According to r²SCAN, Be11Co2 (I-43m) has a density of 3.31 g/cm³, an energy above competing phases of -3 meV/atom, a cohesive energy of 4.08 eV/atom and a states at Fermi level of 0.35 per eV per atom.
According to r²SCAN, Sn3CuTaHf4 (P-31m) has a density of 12.27 g/cm³, an energy above competing phases of 4 meV/atom, a cohesive energy of 5.61 eV/atom and a states at Fermi level of 0.70 per eV per atom.
According to r²SCAN, MgCdZn2P4 (P21) has a density of 4.29 g/cm³, an energy above competing phases of 102 meV/atom and a cohesive energy of 2.70 eV/atom.
According to r²SCAN, ScAsS (C2/m) has a density of 4.25 g/cm³, a cohesive energy of 4.65 eV/atom and a states at Fermi level of 0.208 per eV per atom.
According to r²SCAN+rVV10, C (Immm) has a density of 1.95 g/cm³, an energy above competing phases of 426 meV/atom and a cohesive energy of 7.28 eV/atom. As measured, C (Immm) has a density of 2.25 g/cm³ (3D-polymerized body-centred orthorhombic, phase C, polycrystal, quenched from 13 GPa, 670 K, direct density measurement). As measured, C (diamond, Fd-3m) has a cohesive energy of 712.3 kJ/mol.
At the r²SCAN+rVV10 level, K2Se3 (Aea2) shows a density of 3.50 g/cm³, an energy above competing phases of 12 meV/atom and a cohesive energy of 2.93 eV/atom. In experiments on K2Se3 (Cmc21), the density is 3.31 g/cm³ (directly measured, not X-ray density).
At the r²SCAN+rVV10 level, SnSe (R3m) shows a density of 6.07 g/cm³, an energy above competing phases of 40 meV/atom and a cohesive energy of 3.52 eV/atom. When SnSe (Pnma) is measured, the cohesive energy is 3.21 eV per atom (heats of formation). When SnSe (orthorhombic distorted rock salt, Pnma) is measured, the density is 6.18 g/cm³ (300 K).
According to r²SCAN, Al3Ba3N5 (P213) has a density of 4.75 g/cm³, an energy above competing phases of 160 meV/atom and a cohesive energy of 4.77 eV/atom.